Calculated properties

Calculations on ordered Cs0.5Li0.5NdS2 (Cmcm) with r2SCAN+rVV10 yield a Li–S nearest-neighbor distance of 2.40 Å, a Nd–S nearest-neighbor distance of 2.81 Å and a Cs–S nearest-neighbor distance of 3.44 Å.

Calculations on MnNiRuZn (P4mm) with DFT (r2SCAN) yield an electric field gradient Vzz at Zn of -0.38 ×10²¹ V/m², an EFG asymmetry parameter η at the Zn site of 0.00, an absolute value of the nuclear quadrupole coupling constant of zinc of 1.13 MHz and a highest Zn NQR frequency of 0.339 MHz.

With r2SCAN+U+rVV10 shifted to the HSE06 gap, we obtain for Cl6HgMnNa (C2/c) a computed energy difference ΔE (absorption onset minus band gap) of 0.05 eV, a direct absorption onset at α = 10 μm⁻¹ of 2.17 eV, a direct optical absorption coefficient α at λ = 589 nm of 3.2 per μm and a limiting efficiency of a 0.5-micrometre-thick solar cell based on the direct absorption spectrum of 19.4 %.

With DFT (r2SCAN), we obtain for PdRuTe4 (P21/c) a volume of 24 Å^3/atom.

With DFT (r2SCAN), we obtain for Ba3Rh2Zn4 (C2/m) an intensity reflection coefficient at 450 nm of 57 %, an intensity reflection coefficient at 550 nm of 55 %, an intensity reflection coefficient at 633 nm of 54 % and an intensity reflection coefficient at 650 nm of 54 %.

With DFT (r2SCAN), we obtain for Al3FeSn2Y3 (P-62m) an absolute value of the nuclear quadrupole coupling constant of aluminum of 8.92 MHz, a highest Al NQR frequency of 2.67 MHz, an electric field gradient Vzz at Sn of -12.2 ×10²¹ V/m² and an EFG asymmetry parameter η at the Sn site of 0.00.

Calculations on CoMgSc (I4mm) with DFT (r2SCAN) yield a formation energy from the elements of -0.1 eV/atom.

Calculations on Ba3HfMn2O9 (P63/mmc) with r2SCAN+U yield an oxygen 2p occupation number per atom of 5.1 and a centre of gravity of the occupied O 2p states with respect to the top of the valence band of -2.06 eV.

Calculations on Ni2Sn4Y3 (C2/m) with DFT (r2SCAN) yield a DOS(EF) of 0.45 per eV per atom.

Calculations on Cl6H5O2Sb (C2/c) with r2SCAN with spin–orbit coupling yield a spin-orbit-induced spin splitting in the valence band of 0.00 meV, an α (VB spin splitting) of 0.00 eV Å, an energy separation of the spin-split conduction bands of 0.00 meV and a conduction-band spin-splitting coefficient α of 0.00 eV Å.

With r2SCAN+U, we obtain for CrLi4O12SbW2 (P1) an avg. spin mag. moment per Cr (own + induced) of 3 μB.

With DFT (r2SCAN), we obtain for FeIrP (F-43m) an iron 3d occupation number per atom of 6.8, a normalized first moment of the occupied Fe 3d projected density of states about EF of -2.32 eV, an iridium 5d occupation number per atom of 8.0, a normalized first moment of the occupied Ir 5d projected density of states about EF of -3.69 eV, a phosphorus 3p occupation number per atom of 3.6 and a normalized first moment of the occupied P 3p projected density of states about EF of -6.21 eV.

Calculations on NiSiTa2 (Amm2) with DFT (r2SCAN) yield a ħω_p of 3.87 eV, an rms electron group velocity at EF of 3.44 ×10⁵ m/s, a ρ0 × λ of 12.6 ×10⁻¹⁶ Ω m², a lowest plasma frequency ωp of 3.35 eV, a maximum Drude plasma frequency of 4.34 eV and a product of resistivity and electron mean free path along the most favourable axis of 9.61 ×10⁻¹⁶ Ω m².

Calculations on gallium selenate (R-3) with r2SCAN shifted to the HSE06 gap yield a direct absorption onset at α = 1 μm⁻¹ of 5.55 eV, a computed energy difference ΔE (absorption onset minus band gap) of 0.63 eV, a direct absorption onset at α = 10 μm⁻¹ of 6.04 eV, a direct optical absorption coefficient α at λ = 589 nm of 0.00 per μm and a limiting efficiency of a 0.5-micrometre-thick solar cell based on the direct absorption spectrum of 0.0 %.

With r2SCAN+U, we obtain for ZnMnGe2O6 (C2/c) a bulk modulus B0 of 83 GPa.

Calculations on LaRhSi (P213) with DFT (r2SCAN) yield a 5d-projected local density of states at the Fermi level per eV per lanthanum atom of 0.35, a 4f-projected local density of states at the Fermi level per eV per lanthanum atom of 0.044, a 4d-projected local density of states at the Fermi level per eV per rhodium atom of 0.22 and a 3p-projected local density of states at the Fermi level per eV per silicon atom of 0.22.